DFT results

## GaBPAs [R3m, #160], -1.2% isotropic strain within the (0001) plane
HSE06 results
remark: without LO-TO splitting
ω_max(Γ): 735 cm^-1

## C2Cl16Si6 [P-1, #2], under an applied pressure of 1.5 GPa
r2SCAN+D3(BJ) results
remark: without LO-TO splitting
ω_max(Γ): 888 cm^-1

## Rh4MnHf5 [P4/mmm, #123]
PBEsol results
remark: without LO-TO splitting
ω_max(Γ): 235 cm^-1

## AgCo8 [I4/mmm, #139]
EAM (force field) results
remark: without LO-TO splitting
ω_max(Γ): 270 cm^-1